First-principles data

PBEsol ΔSCF on r²SCAN+rVV10 geometries run on (111) surface of iridium with 25% of its fcc hollows occupied by oxygen in a 2×2 superstructure, Cl atom (bonded to 2 Ir of the surface) of reacted Cl2 (split into 2 × Cl (on Ir)), coverage 0.98 × 10¹⁴ cm⁻² (remark: other products may be lower) finished: core-level Cl 2p3/2 binding energy (from the Fermi level, calibrated to one measured line) = 198.12 eV
scalar-relativistic r²SCAN run on neutral Ni atom interacting with a neutral Ru atom in vacuum, for the lowest-energy unrestricted determinant found finished: net number of unpaired spins (0.3 Å apart) = 2, net number of unpaired spins (0.35 Å apart) = 2, net number of unpaired spins (0.4 Å apart) = 2, net number of unpaired spins (0.45 Å apart) = 2, net number of unpaired spins (0.5 Å apart) = 2, net number of unpaired spins (0.6 Å apart) = 2
HSE06-D3(BJ)//r²SCAN+rVV10 run on α-AlF3(11-20), reaction AlH* + 2 F* → Al vacancy + AlHF2(g) at a top Al atom (originally bonded to 5 F), 1.39 nm² cell (remark: not checked against measurements) finished: desorption energy of the etch product = 3.79 eV
r²SCAN+rVV10 run on phosphosilicate glass with one P to eight Si (modelled as Si32P4O74), reaction Si-O + HF → Si-F + H-O of one molecule with one Si-O bond, at one 1.6 Å bond picked as typical, with the attacked Si bonded to 4 O, and the leaving O to 2 Si at an angle of 156° to the bond, at the transition state (remark: the glass is a bond-switching model) finished: imaginary wavenumber with the rest of the glass held still = 147 cm-1, distance from the attacked Si to the leaving O = 1.78 Å, distance from the attacked Si to the molecule's F = 1.89 Å, distance from the molecule's F to the transferred H = 1.40 Å, distance from the leaving O to the transferred H = 1.06 Å
detailed balance with unit sticking on RPBE//rev-vdW-DF2 run on MeCpH adsorbed on Rh(211), MeCpH: 1-methylcyclopentadiene (remark: the same calculation in rev-vdW-DF2 missed its lab check on binding energies) finished: log10 of the desorption rate constant in s⁻¹ (200 °C) = 4.0, log10 of the desorption rate constant in s⁻¹ (300 °C) = 6.5, log10 of the desorption rate constant in s⁻¹ (400 °C) = 8.2
DD-PBE0 on HSE06 geometries run on low quartz (SiO2), N–H complex (N(O)–H(i)), charge +1, spin 1/2, about C1 symmetry, nucleus: H with 1 N at 1.03 Å, part of the defect, 1.03 Å from the atom with the most spin finished: isotropic ¹H hyperfine coupling a = -65.7 MHz, axial ¹H hyperfine coupling b (A∥ = a + 2b) = 29.6 MHz, net spin on the atom (in its Voronoi cell) = 0.051 electrons
rev-vdW-DF2 run on Al-terminated Al3Ta(110) with subsurface interstitial H, H coverage 10.0 atoms/nm² (7 per cell), most weakly bound atom at its most stable subsurface site within 2.15 Å of the surface, the rest staying adsorbed finished: height of H above the clean surface's top atoms = -1.22 Å, distance from H to the nearest Ta = 1.82 Å, distance from H to the nearest Al = 2.01 Å, distance from H to the nearest H = 2.18 Å, distance from H to the nearest other H of the layer = 2.18 Å, Bader charge of H = -0.98 e
PBEsol + Boltzmann transport with a constant mean free path run on Mg3Pd (P6_3/mmc, hexagonal), relaxed using the r2SCAN functional (remark: the same calculation in r2SCAN missed its lab check; a component's sign depends on the scattering that is assumed) finished: ordinary weak-field Hall coefficient at 295 K (negative if electron-like) (field along a) = -0.252 ×10⁻¹⁰ m³/C, ordinary weak-field Hall coefficient at 295 K (negative if electron-like) (field along c) = 0.623 ×10⁻¹⁰ m³/C, ordinary weak-field Hall coefficient at 295 K (negative if electron-like) (averaged over directions) = 0.040 ×10⁻¹⁰ m³/C
scalar-relativistic PBE0 run on neutral Ru atom interacting with a neutral Bi atom in vacuum, lowest-energy electronic solution found, vs. two non-interacting atoms (remark: not checked against measurements) finished: interaction energy (0.4 Å apart) = 8180.6 eV, interaction energy (0.45 Å apart) = 5719.7 eV, interaction energy (0.5 Å apart) = 4124.5 eV, interaction energy (0.6 Å apart) = 2301.5 eV, interaction energy (0.7 Å apart) = 1336.0 eV, interaction energy (0.8 Å apart) = 792.6 eV
RPBE-D3//r²SCAN+rVV10 run on HCl adsorbed on bare Ge(111), with adatoms and rest atoms (2×2), coverage 0.60 per nm², intact (remark: the same calculation in r2SCAN+rVV10 missed its lab check) finished: adsorption energy (negative if bound) = -0.28 eV
ωB97M-V//ωB97X-D3(BJ) run on gas-phase dissociative ionization e⁻ + RuMeCl → RuCl⁺ + CH3 + 2 e⁻ (remark: not checked against measurements; a ground state's spin is unsure) finished: thermochemical threshold energy at 0 K = 10.36 eV
DFT (PBEsol) run on B2 RuAl (Pm-3m), Li on Ru's site (remark: not checked against measurements) finished: isotropic principal value of the elastic dipole (positive if it expands the crystal) = 1.9 eV
DFT-LDA run on B-doped tetragonal (P42/nmc) ZrO2 with B on 6.25% of cation sites and compensating vacancies on 1.56% of O sites, fully relaxed, single Zr30B2O63 SQS (remark: the same calculation in r2SCAN+rVV10 missed its lab check; the tetragonal cell is distorted, and is tetragonal only on average) finished: energy relative to the polar Pca21 phase = -33.9 meV per formula unit
ωB97X-D3(BJ) run on gaseous TiCl(OEt), name: chloro(ethoxo)titanium finished: zero-point energy = 1.945 eV
r²SCAN-D4//ωB97X-D3(BJ) run on electron-impact fragmentation of Pt(CO)2(OH2) gas into the anion Pt(CO)(OH2)⁻ and the cation CO⁺ (remark: not checked against measurements) finished: thermochemical threshold energy at 0 K = 14.41 eV
rev-vdW-DF2 run on 2-atom Mo cluster on bare Si0.5Ge0.5(100), with buckled dimers (p(2×2)), lowest-energy structure found, unreacted with the surface (remark: the same calculation in r2SCAN+rVV10 missed its lab check; may include a change of the surface itself; an atom lies within the surface; rests on an intact structure that is metastable against reacting with the surface) finished: binding energy per atom against isolated adatoms (positive if bound) = 0.52 eV, energy to detach one atom as an isolated adatom = 1.05 eV
r²SCAN+rVV10 run on a free-standing (001) film of 2 cation layers cut from tetragonal (P42/nmc) HfO2, indexed on a 3.6 × 3.6 × 5.2 Å cell, bare, held to its symmetry (remark: not checked against measurements; keeps its phase only while its symmetry is held) finished: spacing between cation layers 1 and 2 (counted from the surface, mean of both faces) = 2.645 Å
ωB97X-D3(BJ) run on gaseous SeOF, name: fluorooxoselenium finished: zero-point energy = 0.124 eV
r²SCAN+rVV10 run on clean molybdenum (110) surface, bis(ethylbenzene)molybdenum adsorbed on a full inhibitor layer of ethanol (bound by EtOH → C2H5O* + ½ H2; 5.9 per nm²), less one molecule per cell,, supercell area of 1.54 nm² (remark: the reference layer relaxed to a lower form) finished: shortest distance from the molecule's H to an inhibitor's H = 2.24 Å, height of the precursor's Mo above the undisturbed layer's top heavy atom = 3.0 Å, net Bader charge of the adsorbed molecule = 0.00 e
DFT-LDA run on Pca21-phase ZrO2 with germanium on 6.25% of its cation sites and charge-uncompensated vacancies on 1.56% of its O sites, fully relaxed, single Zr30Ge2O63 SQS (remark: not checked against measurements) finished: lattice constant a = 5.223 Å, lattice constant b = 5.004 Å, lattice constant c = 5.035 Å
LAK on r²SCAN geometries run on Si3Ge (P-4m2) with Ga on 4.17% of the Si sites (1.5×10²¹ cm⁻³), ordered alloy, periodic array of neutral dopants, site beside 2 Si and 2 Ge, at the undoped r2SCAN lattice, site symmetry mm2, no spin-orbit coupling (remark: the same calculation in HSE06 missed its lab check; another form is close in energy, and other methods may prefer it) finished: optical effective mass (undoped host with as many holes in rigid bands) = 0.389 m_e, unscreened plasma energy (undoped host with as many holes in rigid bands) = 2.31 eV
DFT (r2SCAN) run on diamond cubic Si, interstitial Cr atom (Cr(i)), lowest-energy configuration for each charge state finished: isotropic principal value of the elastic dipole (positive if it expands the crystal) (charge +1, Fermi level at the valence band top) = 4.6 eV
harmonic transition-state theory on r²SCAN+rVV10//rev-vdW-DF2 run on reaction Ru(PhEt)(chd)* → Ru(chd)* + PhEt* on Ru(0001) precovered with 1.3 PhEt per nm², 1.59 nm² cell, PhEt: ethylbenzene, chd: 1,3-cyclohexadiene (remark: the same calculation in rev-vdW-DF2 missed its lab check on clean surfaces' barriers; any barrier to entering the layer is left out; the saddle is mainly another motion than the bond's breaking; may be too fast, as any rise to the separated fragments isn't counted) finished: log10 of the reaction probability per collision from the gas (300 °C, if the layer doesn't block it) = -0.3
r²SCAN-D4//ωB97X-D3(BJ) run on gas-phase dissociative ionization e⁻ + IrCp(CO)(NMe3) → IrCp(NMe3) + CO⁺ + 2 e⁻ (remark: not checked against measurements) finished: thermochemical threshold energy at 0 K = 16.95 eV